Q: What does HSE06 give for AsOCl [P21]?
A: The calculated band gap is 3.87 eV.

Q: What does DD-r²SCANH with spin-orbit coupling give for the rubidium lutetium tin oxide RbLuSn2O6 [C2/m, monoclinic]?
A: The calculated band gap is 5.77 eV.

Task: estimate the r²SCAN result for the samarium cobalt germanide SmCo2Ge2 [I4/mmm, tetragonal].
Answer: average volume per atom 16.3 Å^3/atom

Q: What does at 0 K, the Pockels tensor give for KCaBr2Cl [Cmcm, orthorhombic]?
A: The maximum clamped Pockels coefficient r^S is 0.00 pm/V, the maximum clamped electro-optic figure of merit n³r/ε (ε along the field) is 0.00 pm/V and the largest product of refractive index cubed and clamped Pockels coefficient is 0.00 pm/V.